DFT results

| formula | space group | system | method | remark | result | experiment |
|---|---|---|---|---|---|---|
| zinc-blende gallium(III) arsenide | - | (001) in-plane biaxial strain of -1.2% | r2SCAN | - | strain energy per atom 2.611 meV/atom; direction-averaged in-plane stress σ$_{ip}$ (positive for tension) -1.567 GPa | - |
| AlTaC2 | R-3m | - | r2SCAN | - | minimum optical phonon frequency ω$_{min}$ at the Γ point (imaginary modes negative) 110.0 cm-1; phonon contribution to the basal-plane electrical resistivity at room temperature 25.97 micro-ohm cm; phonon-limited electrical resistivity ρ$_{c}$ at room temperature 32.57 micro-ohm cm; electron-phonon interaction constant lambda 0.559; average distance an electron travels between collisions at room temperature 7.721 nm | - |
| B2 MgY | - | - | r2SCAN | without LO-TO splitting | ω$_{max}$(Γ) 229 cm-1 | - |
| antiperovskite Ca$_{3}$NSb | - | (111) in-plane biaxial strain of -1% | PBEsol | doubtful: the gap is so narrow that the bands may be inverted | average electron effective mass 0.12 mₑ | - |
| NbTa$_{2}$TiC$_{4}$ | I-4m2 | - | PET-OMAD-S (machine-learned potential) | without LO-TO splitting | ω$_{max}$(Γ) 658 cm-1 | - |
| wurtzite silicon carbide | - | +2.25% shear, axes [0001] and [11-20] | PBEsol | - | average electron effective mass 0.35 mₑ | unstrained SiC (α, P63mc): electron mass 0.6 m_e (averaged effective mass) |
| Al$_{4}$Os$_{3}$Ni | Im-3m | - | vdW-DF-C09 | - | density of states within about 0.4 eV of the Fermi energy 0.624 states/eV per atom; OsAl–NiAl mixing energy (Pm-3m endmembers as reference) -5.751 meV/atom | - |
| CdCSe$_{3}$ | R-3c | - | SevenNet-0+D3(BJ) (machine-learned potential) | - | minimum optical phonon frequency ω$_{min}$ at the Γ point (imaginary modes negative) -55.13 cm-1 | - |
| LiF | Fm-3m | +0.5% biaxial strain in the (111) plane | PBEsol | - | unit-cell parameter a 4.014 Å; density 2.665 g/cm3; ⟨d$_{NN}$⟩ 2.007 Å; shortest F nearest-neighbour distance 2.007 Å; longest F–neighbour distance in the first coordination sphere 2.007 Å; out-of-plane strain ε$_{⊥}$ for the (111) orientation -0.212 % | unstrained LiF (Fm-3m): a = 4.02 Å; unstrained LiF (NaCl type, Fm-3m): density 2.64 g/cm³ |
| TiWN | I41md | - | PET-OMat-S (machine-learned potential) | - | formation energy -0.75 eV/atom | - |
| ZnBeS$_{2}$ | R3m | +1.5% uniaxial strain parallel to [0001] | PBEsol | - | minimum optical phonon frequency ω$_{min}$ at the Γ point (imaginary modes negative) 111.2 cm-1; κ$_{l}$,avg (300 K) 26.36 W/(m K); c-axis phonon thermal conductivity κ$_{ph}$ at room temperature 22.05 W/(m K); directionally averaged lattice thermal conductivity at room temperature without isotope scattering 28.53 W/(m K) | - |
| ZnCdSeTe | R3m | - | Stillinger-Weber (force field) | - | volume 27.8 Å³ per atom | - |